DFT results

rutile TiO2 ((110) film at 0% biaxial strain, space group P42/mnm, the ideal rutile cell's axes a ≤ b) was studied in r2SCAN+rVV10 (remark: this method missed its lab check; r2SCAN+rVV10 missed a lab check of how strain shifts anatase's soft mode; undoped rutile TiO2 comes out much too soft), where its proportion of the ionic dielectric response along a arising from the soft phonon equals 0.99 and its soft-mode dielectric strength normalised to the sum over all polar phonons (E ∥ b) equals 0.99.